DFT results

According to vdW-DF-C09, ScFeLa2O6 (P4/mmm) (remark: doubtful) has a largest spin moment on one atom of 2.169 μB.

According to PBE, SnNi5La (P6_3/mmc) has a largest spin moment on one atom of 0.010 μB.